Computed values

formula & system & functional & Co IAO atomic charge [e] & intrinsic atomic orbital charge on the 8-hydroxyquinolinate ligand [e] & mean IAO partial charge on the H₂O ligands [e] & IAO partial charge of the most positively charged hydrogen atom [e] & unpaired spin population on the Co atom \\
\hline
[Co(C9H6NO)(H2O)4]⁺(aq) & octahedral, quartet, ligand bound by 1 phenolic O and 1 ring N; ligand, in any protonation state: 8-hydroxyquinolinate & ωB97M-V/SMD//B3LYP-D4 with no outer waters & 1.40 & -0.73 & 0.08 & 0.432 & 2.78 \\